Simulation summary

With r²SCAN, we obtain for trigonal Ag2 Ba1 Mg1 O8 V2 [P-3] a per-atom electron population of the occupied Ag(4d) states of 9.9, a DOS-weighted average of E − E_VBM over occupied Ag 4d states of -1.45 eV, a per-atom electron population of the occupied Ba(5p) states of 5.9, a DOS-weighted average of E − E_VBM over occupied Ba 5p states of -11.13 eV, a per-atom electron population of the occupied V(3d) states of 3.0 and a DOS-weighted average of E − E_VBM over occupied V 3d states of -3.77 eV.
With r²SCAN+rVV10, we obtain for tetragonal ordered Ba0.75Sr0.25S [P4/mmm] a per-atom electron population of the occupied Ba(5p) states of 6.0, a DOS-weighted average of E − E_VBM over occupied Ba 5p states of -11.45 eV, a per-atom electron population of the occupied S(3p) states of 5.5 and a DOS-weighted average of E − E_VBM over occupied S 3p states of -0.84 eV.
With r²SCAN+U, we obtain for tetragonal Ca2 F6 Ni1 [P4_2/mnm] a per-atom electron population of the occupied Ni(3d) states of 8.1, a DOS-weighted average of E − E_VBM over occupied Ni 3d states of -1.37 eV, a per-atom electron population of the occupied F(2p) states of 5.8 and a DOS-weighted average of E − E_VBM over occupied F 2p states of -2.48 eV.
With r²SCAN+rVV10, we obtain for monoclinic C8H14 [P2_1/c] a per-atom electron population of the occupied C(2p) states of 3.2, a DOS-weighted average of E − E_VBM over occupied C 2p states of -4.02 eV, a per-atom electron population of the occupied H(1s) states of 0.7 and a DOS-weighted average of E − E_VBM over occupied H 1s states of -4.50 eV.